Calculated properties

TiS2 in P-3m1, trigonal, +1.5% strain applied along the [11-20] axis by WC (remark: doubtful) => mean density of states in a window of roughly ±0.2 eV centred on E_F 0.184 states/eV per atom
TiHf2NbSi4 in Pmmm, orthorhombic by DFT-r2SCAN => mean density of states in a window of roughly ±0.2 eV centred on E_F 0.473 states/eV per atom
HfTiSi4 in Amm2, orthorhombic, -1.5% (010) biaxial strain, out-of-plane dimension fixed by DFT-PBE => mean density of states in a window of roughly ±0.2 eV centred on E_F 0.235 states/eV per atom, average in-plane normal stress (+ tensile, − compressive) -4.854 GPa
HfTiSi2 in P21/m, monoclinic, -0.8% strain applied along the [100] axis by DFT-PBE => mean density of states in a window of roughly ±0.2 eV centred on E_F 0.277 states/eV per atom, strain energy per atom 0.900 meV/atom, tension-positive uniaxial stress -2.200 GPa
Ag2CuSn in Pmn21, orthorhombic by DFT (LDA) => mean density of states in a window of roughly ±0.2 eV centred on E_F 0.260 states/eV per atom
Hf2Ti3N5 in I4/mmm, tetragonal by DFT-PBEsol => mean density of states in a window of roughly ±0.2 eV centred on E_F 0.372 states/eV per atom
AuAgCu2 in P4/mmm, tetragonal by MS2 => mean density of states in a window of roughly ±0.2 eV centred on E_F 0.259 states/eV per atom
In2BSb3 in Imm2, orthorhombic by DFT-PBEsol => mean density of states in a window of roughly ±0.2 eV centred on E_F 0.082 states/eV per atom, G_Hill 28.39 GPa, aggregate Young's modulus Y (VRH) 72.52 GPa, Poisson's ratio ν_H in the Hill approximation 0.277, calculated Vickers hardness (empirical relation) 4.287 GPa, isotropic aggregate V_P 3.926 km/s
NbSiCSn in Pmm2, orthorhombic by DFT-r2SCAN => mean density of states in a window of roughly ±0.2 eV centred on E_F 0.584 states/eV per atom, ⟨v_F⟩ 3.398 10⁵ m/s
NbReSe4 in P-6m2, hexagonal by PBE+D3(BJ) => mean density of states in a window of roughly ±0.2 eV centred on E_F 0.752 states/eV per atom
InSb3Se3Te3 in Cm by DFT (LDA) (remark: doubtful) => mean density of states in a window of roughly ±0.2 eV centred on E_F 0.046 states/eV per atom
Ta2AsP in Imm2, orthorhombic, +4.5% strain applied along the [010] axis by rev-vdW-DF2 (remark: doubtful: the average over energy may be far from the value at the Fermi level itself, and can even change the other way) => mean density of states in a window of roughly ±0.2 eV centred on E_F 0.141 states/eV per atom
Heusler TiNi2Ga in Fm-3m, on the lattice of TiNi2Al by LAK => mean density of states in a window of roughly ±0.2 eV centred on E_F 0.778 states/eV per atom, ⟨v_F⟩ 3.027 10⁵ m/s, spin polarization near E_F -2.72 %, largest on-site spin moment 0.131 Bohr magnetons
CrFeAs2 in P-3m1, trigonal, +1.5% (0001) biaxial strain by DFT (LDA) => mean density of states in a window of roughly ±0.2 eV centred on E_F 0.748 states/eV per atom, ⟨v_F⟩ 2.915 10⁵ m/s, spin polarization near E_F 48.07 %, largest on-site spin moment 2.292 Bohr magnetons
VNbO4 in Cmmm, orthorhombic by DFT-r2SCAN => mean density of states in a window of roughly ±0.2 eV centred on E_F 0.355 states/eV per atom, spin polarization near E_F 96.27 %, largest on-site spin moment 1.466 Bohr magnetons
CdSiP2 in P3m1, trigonal, keeping the GeSiP2 lattice by r2SCAN+rVV10 => mean density of states in a window of roughly ±0.2 eV centred on E_F 0.574 states/eV per atom, ⟨v_F⟩ 4.115 10⁵ m/s
LaAu in Cmcm, orthorhombic, +1% (001) biaxial strain, out-of-plane dimension fixed by DFT-PBEsol => mean density of states in a window of roughly ±0.2 eV centred on E_F 0.745 states/eV per atom, ⟨v_F⟩ 4.331 10⁵ m/s, strain energy per atom 2.532 meV/atom, average in-plane normal stress (+ tensile, − compressive) 1.462 GPa
InAg4Cd2Sn in R-3m, rhombohedral by DFT-PBE => mean density of states in a window of roughly ±0.2 eV centred on E_F 0.297 states/eV per atom
TiMo3N2 in Imm2, orthorhombic, +1% (001) biaxial strain by DFT (LDA) => mean density of states in a window of roughly ±0.2 eV centred on E_F 0.379 states/eV per atom, strain energy per atom 4.587 meV/atom, average in-plane normal stress (+ tensile, − compressive) 6.247 GPa
BaCuPbO4 in I4mm, tetragonal by PBE+U => mean density of states in a window of roughly ±0.2 eV centred on E_F 0.386 states/eV per atom
HfZrCoP in Pm, monoclinic by TPSS => mean density of states in a window of roughly ±0.2 eV centred on E_F 0.773 states/eV per atom
CoNiAl2 in Cmcm, orthorhombic, +2% (001) biaxial strain by DFT (LDA) => mean density of states in a window of roughly ±0.2 eV centred on E_F 0.739 states/eV per atom, largest on-site spin moment 0.000 Bohr magnetons
Co3PtSi4 in R3, rhombohedral, +1% strain applied along the [0001] axis by LAK => mean density of states in a window of roughly ±0.2 eV centred on E_F 0.432 states/eV per atom
Hf3Ti2N5 in R-3m, rhombohedral by DFT-r2SCAN => mean density of states in a window of roughly ±0.2 eV centred on E_F 0.346 states/eV per atom